Simulation summary

sphalerite ZnTe, C substituting for Zn (C_Zn), neutral, 1e20 defects/cm³ by HSE06 (partly with r2SCAN force constants) + T-matrix and Boltzmann transport (remark: the same calculation in r2SCAN missed its lab check; from a small supercell, whose images affect the defect strongly) → κL (300 K, boundary MFP 20 nm) 2.33 W/m·K, κL (300 K, boundary MFP 100 nm) 4.28 W/m·K, κL (300 K, boundary MFP 1000 nm) 7.17 W/m·K
3C-SiC, Fe substituting for C (Fe_C), charge +3, 3 unpaired electrons, Fe relaxed off the site, like an interstitial beside a vacancy, no free-carrier scattering, 1e20 defects/cm³ by HSE06 (partly with r2SCAN force constants) + T-matrix and Boltzmann transport (remark: the same calculation in r2SCAN missed its lab check on dopants that give free carriers; the defect's scattering is probably a little low; leaves out scattering by the defect's spin or reorientation; may not be converged in the phonon mesh; from a small supercell, whose images affect the defect strongly) → κL (300 K, boundary MFP 20 nm) 25.9 W/m·K, κL (300 K, boundary MFP 100 nm) 48.1 W/m·K, κL (300 K, boundary MFP 1000 nm) 73.1 W/m·K
alpha-Al2O3, Co interstitial defect (Co_i), charge +1, 2 unpaired electrons, no free-carrier scattering, averaged over directions by HSE06 (partly with r2SCAN force constants) + T-matrix and Boltzmann transport (remark: the same calculation in r2SCAN missed its lab check on dopants that give free carriers; the defect's scattering is probably a little low; leaves out scattering by the defect's spin or reorientation) → 300 K lattice thermal conductivity at a defect density of 1E17 cm-3 37.3 W/m·K, kL (300 K, defect conc. 1e18 cm⁻³) 37.2 W/m·K, phonon thermal conductivity at 300 K and a defect density of 1 × 10¹⁹ cm⁻³ 36.0 W/m·K, phononic thermal conductivity at 300 K with 1 × 10²⁰ defects per cubic centimeter 28.9 W/m·K, lattice thermal conductivity at 300 K for a defect concentration of 1 × 10²¹ cm⁻³ 15.3 W/m·K
ZnInGaO4 (#160), Be substituting for Ga (Be_Ga), ordered model, charge +1, no free-carrier scattering, 1e20 defects/cm³, averaged over directions by PBEsol (partly with r2SCAN force constants) + T-matrix and Boltzmann transport (remark: the same calculation in r2SCAN missed its lab check on dopants that give free carriers; the real, disordered material conducts heat much less well) → κL (300 K, defect mass perturbation only) 22.0 W/m·K
beta-Si3N4 (P63/m), Al on Si's site, neutral, 1 unpaired electron, 1e20 defects/cm³, averaged over directions by HSE06 (partly with r2SCAN force constants) + T-matrix and Boltzmann transport (remark: the same calculation in r2SCAN missed its lab check; leaves out scattering by the defect's spin or reorientation; this method makes the pure crystal's conductivity far too high) → κL (300 K, boundary MFP 20 nm) 19.6 W/m·K, κL (300 K, boundary MFP 100 nm) 41.8 W/m·K, κL (300 K, boundary MFP 1000 nm) 80.1 W/m·K